Simulation summary

Task: estimate the r2SCAN meta-GGA result for the neutral point defect V_H in junitoite (CaZn₂Si₂O₇·H₂O) (H-rich limit).
Answer: defect formation energy (no ionic relaxation) 3.27 eV and net magnetic moment change Δμ 1 Bohr magnetons

When InP (F-43m) is measured, the defect level above the valence band is 0.041 eV (for C, acceptor) and the defect level above the valence band is 41 meV (for C, acceptor, P site).
Q: What does HSE06 hybrid DFT give for C on P's site in zinc-blende InP (F-43m)?
A: The ε(0/-1) − Ev is 0.04 eV and the Ec − ε(0/-1) is 1.37 eV.

Task: estimate the HSE06 hybrid DFT result for the triclinic Na₃MgHP₂O₈(101) surface (No. 2) (top layer a half-occupied layer of NaH, then NaO, from the bulk band edges).
Answer: ionization energy 6.75 eV

Q: What does r2SCAN meta-GGA give for the (001) surface of GdBi2O4I (P4/mmm) (ending in half a plane of I over Bi)?
A: The sphere-integrated magnetisation of the outermost gadolinium atoms is 6.89 Bohr magnetons.

Task: estimate the PBE0 result for the (V_O + Hᵢ) complex in tetragonal zirconium(IV) silicate (No. 141) (remark: the atom fills the vacancy).
Answer: E_bind for V_O⁰ + Hᵢ⁺¹ → (V_O-Hᵢ)⁺¹ (> 0 is attractive) 2.01 eV

Q: What does r2SCAN+rVV10 give for rhombohedral Ca₃MgI₈ (No. 166)?
A: The E_form is -1.68 eV per atom.

Task: estimate the r2SCAN+rVV10 result for monoclinic iridium ditelluride (No. 5).
Answer: exfoliation energy E_exf with the layer frozen at its bulk geometry 46.1 meV/Å², basal spacing of the crystal 5.51 Å and minimum interatomic separation between neighbouring layers 3.42 Å

Q: What does r2SCAN meta-GGA give for a dilute Co solute in orthorhombic Sr₂Cu₂O₅ (No. 55) (remark: it replaces Cu; with a chemical potential of -0.94 eV for the replaced atom)?
A: The enthalpy of solution from the pure element is -2.86 eV.

Task: estimate the r2SCAN with HSE06 band edges result for the point defect B_Si in monoclinic silicon(IV) oxide (No. 9) (Wyckoff position 4a (0, 0.13, 0)) (remark: further charges may be stable).
Answer: unpaired-electron count n_unp at a net charge of 0 1 and unpaired-electron count n_unp at a net charge of -1 0.00

Task: estimate the HSE06 hybrid DFT result for the (001) surface of C6H7BrN2O3Pb (P21/c) (ending in H over 2 H (out of H2N), N (out of H2N), C and C, from the bulk band edges).
Answer: E_vac − E_CBM 3.15 eV

Task: estimate the r2SCAN meta-GGA result for the tetragonal NpAu₂Si₂(101) surface (No. 139) (top layer a half-occupied layer of Np, then Au).
Answer: mean in-plane tensile surface stress 1.0 N/m

Q: What does r2SCAN meta-GGA give for the rhombohedral Sr₆BiAl(BO₃)₆(10-11) surface (No. 148) (top layer a half-occupied layer of AlO₂, then O, from the bulk band edges)?
A: The ionization energy is 6.82 eV.

Q: What does HSE06 hybrid DFT give for the (111) surface of LuCu2O4 (C2/c) (ending in Cu over O, from the bulk band edges)?
A: The E_vac − E_CBM is 4.26 eV.

Q: What does r2SCAN+U give for the neutral point defect V_Ba in rhombohedral Ba₃NiO₄ (No. 148) (Ba-rich limit)?
A: The defect formation energy is 6.47 eV.

Q: What does HSE06 hybrid DFT give for the monoclinic La₂(HPO₃)₃·H₂O(001) surface (No. 15) (top layer H, then O, from the bulk band edges)?
A: The ionization energy is 8.25 eV.

Q: What does r2SCAN meta-GGA give for the filled β-manganese Mo₃Co₂N(110) surface (top layer a half-occupied layer of Mo₂N₂, then Mo)?
A: The change in distance of the outermost Mo atoms from the slab midplane on relaxation is -0.40 Å and the change in distance of the outermost N atoms from the slab midplane on relaxation is -0.15 Å.